First-principles data

GaAlNAs in P3m1, (11-20) surface, 7.1 Å film; PBE; valence band maximum below the vacuum level 4.87 eV
CsICl2 in R-3m, (11-20) surface, 9.0 Å film; LDA; valence band maximum below the vacuum level 5.81 eV
ordered Sr0.25Ca0.75O (010) in C2/m, 8.6 Å film; optB88-vdW; valence band maximum below the vacuum level 3.68 eV
ordered Cd0.2Hg0.8Se (100) in I-4m2, 6.6 Å film; r2SCAN+D3(BJ); valence band maximum below the vacuum level 5.57 eV
indium mononitride (10-10), 12.2 Å film; r2SCAN; valence band maximum below the vacuum level 5.13 eV
Bi3SbSeTe5, sheet; PBEsol+D3(BJ) (remark: doubtful); valence band maximum below the vacuum level 5.32 eV
germanium (001), 5.8 Å film, hydrogen-capped; PBEsol; valence band maximum below the vacuum level 5.10 eV
chalcopyrite magnesium silicon diphosphide (110), 12.2 Å film; HSE06@PBE; valence band maximum below the vacuum level 5.94 eV